Ti2TaVGe2Si6 (C2), -3% uniaxial deformation along [010], cell otherwise fixed; DFT (PBEsol); density of states within about 0.4 eV of the Fermi energy: 0.315 states/eV per atom; strain energy per atom: 14.08 meV per atom; tension-positive uniaxial stress: -11.10 GPa
Co3Pd (P-3m1); DFT (PBEsol); density of states within about 0.4 eV of the Fermi energy: 1.052 states/eV per atom; spin polarization around the Fermi energy: -58.30 %; largest local magnetic moment (spin contribution): 1.920 μ_B
Hf4AuAgAl6 (C2/m), +2% (001) biaxial strain, out-of-plane dimension fixed; DFT (PBEsol) (remark: doubtful: the average over energy may be far from the value at the Fermi level itself, and can even change the other way); density of states within about 0.4 eV of the Fermi energy: 0.666 states/eV per atom
AlB5N5P (P3m1); optB88-vdW; density of states within about 0.4 eV of the Fermi energy: 0.133 states/eV per atom
W2TeO9 (P4/mmm), +1% (001) biaxial strain; DFT (PBEsol); density of states within about 0.4 eV of the Fermi energy: 0.235 states/eV per atom; strain energy per atom: 4.830 meV per atom; mean biaxial stress (tension positive): 5.734 GPa
VSSe (P3m1), +2% (0001) biaxial strain, out-of-plane dimension fixed; PBE+D3(BJ); density of states within about 0.4 eV of the Fermi energy: 0.470 states/eV per atom; spin polarization around the Fermi energy: -18.73 %; largest local magnetic moment (spin contribution): 0.858 μ_B; strain energy per atom: 8.253 meV per atom; mean biaxial stress (tension positive): 3.775 GPa
MoAl5 (R-3c); r2SCAN meta-GGA; density of states within about 0.4 eV of the Fermi energy: 0.236 states/eV per atom
Zr4CoPt3Si4 (Pm); r2SCAN meta-GGA; density of states within about 0.4 eV of the Fermi energy: 0.400 states/eV per atom
ordered Hf0.25Ti0.75Si2 (C222), +1% (001) biaxial strain; DFT (PBE); density of states within about 0.4 eV of the Fermi energy: 0.344 states/eV per atom
CoNi3Si8 (C2/m), +1% uniaxial strain along [010]; DFT (PBE); density of states within about 0.4 eV of the Fermi energy: 0.195 states/eV per atom
Ta2TiMoS8 (Pmm2); DFT-LDA; density of states within about 0.4 eV of the Fermi energy: 0.593 states/eV per atom
Hf2WTaO8 (Cmmm); DFT (PBEsol) (remark: doubtful); density of states within about 0.4 eV of the Fermi energy: 0.500 states/eV per atom
Fe (I4/mmm); WC; density of states within about 0.4 eV of the Fermi energy: 1.324 states/eV per atom; largest local magnetic moment (spin contribution): 1.270 μ_B; vs expt.: Fe (γ (fcc)): ordered moment 0.7 μB (for Fe, precipitates in fcc copper, 1.5-4.6 K, neutron diffraction)
Hf4SiN3 (P63/mmc); DFT (PBEsol); density of states within about 0.4 eV of the Fermi energy: 0.339 states/eV per atom
LiMg2O4 (Imma); r2SCAN meta-GGA; density of states within about 0.4 eV of the Fermi energy: 0.629 states/eV per atom
TiNiCu2Al8 (P422); WC; density of states within about 0.4 eV of the Fermi energy: 0.442 states/eV per atom
HfTi2W3N6 (P3m1), -1% (0001) biaxial strain; r2SCAN meta-GGA; density of states within about 0.4 eV of the Fermi energy: 0.348 states/eV per atom; strain energy per atom: 4.403 meV per atom; mean biaxial stress (tension positive): -6.632 GPa
B3N2As (P-6m2); vdW-DF; density of states within about 0.4 eV of the Fermi energy: 0.132 states/eV per atom
Cu15Al4 (P4/mmm), -3% (001) biaxial strain; r2SCAN meta-GGA; density of states within about 0.4 eV of the Fermi energy: 0.286 states/eV per atom; mean biaxial stress (tension positive): -5.406 GPa
NbMo2ReS8 (P-6m2), -1.5% (0001) biaxial strain; PBE+D3(BJ); density of states within about 0.4 eV of the Fermi energy: 0.401 states/eV per atom; spin polarization around the Fermi energy: 9.72 %; largest local magnetic moment (spin contribution): 0.348 μ_B; strain energy per atom: 6.103 meV per atom; mean biaxial stress (tension positive): -3.301 GPa
In3Ga3N4As2 (P3m1), +1% biaxial strain in the (10-10) plane; SCAN; density of states within about 0.4 eV of the Fermi energy: 0.075 states/eV per atom
ThB12 (Fm-3m); r2SCAN+rVV10; density of states within about 0.4 eV of the Fermi energy: 0.122 states/eV per atom
NiVTe4 (P21/m); DFT (PBE); density of states within about 0.4 eV of the Fermi energy: 0.565 states/eV per atom
PbC2SiO8 (P3m1); DFT (PBEsol) (remark: doubtful); density of states within about 0.4 eV of the Fermi energy: 0.548 states/eV per atom
Hf6NbC4N3 (R3m); vdW-DF-cx; density of states within about 0.4 eV of the Fermi energy: 0.213 states/eV per atom
TiNbCo4 (Pmma), +2.4% (010) biaxial strain, out-of-plane dimension fixed; DFT (PBEsol); density of states within about 0.4 eV of the Fermi energy: 1.515 states/eV per atom; spin polarization around the Fermi energy: -16.31 %; largest local magnetic moment (spin contribution): 0.673 μ_B; strain energy per atom: 21.27 meV per atom; mean biaxial stress (tension positive): 11.30 GPa
ordered WSe0.5Te1.5 (P21/m); optB88-vdW; density of states within about 0.4 eV of the Fermi energy: 0.270 states/eV per atom
VTa2C3 (P-3m1); WC+SOC; density of states within about 0.4 eV of the Fermi energy: 0.405 states/eV per atom
Ti7NbC4 (R3m), +2.4% (10-10) biaxial strain, out-of-plane dimension fixed; WC; density of states within about 0.4 eV of the Fermi energy: 0.567 states/eV per atom
W5Ge3 (P63/mcm), +2.25% biaxial strain in the (0001) plane; DFT (PBEsol); density of states within about 0.4 eV of the Fermi energy: 0.724 states/eV per atom; strain energy per atom: 22.04 meV per atom; mean biaxial stress (tension positive): 9.483 GPa
Fe2NiB3 (Cmcm); r2SCAN meta-GGA; density of states within about 0.4 eV of the Fermi energy: 0.465 states/eV per atom; spin polarization around the Fermi energy: -23.12 %; largest local magnetic moment (spin contribution): 1.401 μ_B
TaW2ReS8 (P2/m); rev-vdW-DF2; density of states within about 0.4 eV of the Fermi energy: 0.500 states/eV per atom